DFT results

Task: estimate the DFT (r2SCAN) result for ScNbO4 (C2/m).
Answer: energy of formation -3.3 eV per atom

Q: What does r2SCAN+rVV10 give for sodium perrhenate (NaReO4) (Cmcm, No. 63)?
A: The net moment is 0.0 μB per atom.